Simulation summary

We ran r2SCAN+rVV10//rev-vdW-DF2 on the reaction Ru(tmm)* + O* → Ru* + CH2C(CH2)CH2O* on Ru(0001) (tmm: trimethylenemethane) (remark: the same calculation in rev-vdW-DF2 missed its lab check; the saddle is only one stage's, and another may be higher; a much lower path may exist; DFT didn't follow the whole path) and found that its barrier height from the separately adsorbed reactants is 2.40 eV.
When the reaction PhEt* + O* → cyclo[C(CHCH3)CHCHCHCHCH]* + OH* on Mo(110) (PhEt: ethylbenzene) is calculated with optB88-vdW//rev-vdW-DF2 (remark: the same calculation in rev-vdW-DF2 missed its lab check), the barrier height from the separately adsorbed reactants is 1.30 eV.